Simulation summary

Calculations on the point defect As(Ge) (site 1 of 2) in 4H-Ge (site fraction 1/32) with DFT-PBE yield a unit-cell edge length a of 4.095 angstrom, a cell parameter along the c axis of 13.32 angstrom, an average of the 4 shortest interatomic distances from the doping site of 2.556 angstrom and a ΔV_atom/V_atom of 0.773 %.
Experiment gives PbS (Fm-3m) an ionisation energy of 5 eV (photoemission threshold). Calculations on the (001) surface plane of galena (PbS) [No. 225] (slab thickness = 8.9 Å) with PW91 yield an IP of 4.38 eV.
With HSE06@PBE, we obtain for α-NaN3 a computed minimum vertical band gap of 5.674 eV.
With DFT-PBE, we obtain for a two-dimensional (2D) nanosheet of Bi4Te5S (remark: doubtful) an IP of 5.39 eV.